Simulation summary

rutile SnO2, gallium replacing tin (GaSn), charge +1, spin 1, about C2v symmetry, nucleus: Sn with 6 O at 2.05 to 2.09 Å, 3.57 Å from the atom with the most spin, mean of 4 alike by PBEsol on HSE06 geometries (remark: not a gapped ground state in this method; the isotropic part lacks core polarization) → isotropic component of the tin-119 hyperfine tensor 22.5 MHz, A_dip(¹¹⁹Sn) (A∥ = A_iso + 2A_dip) -0.47 MHz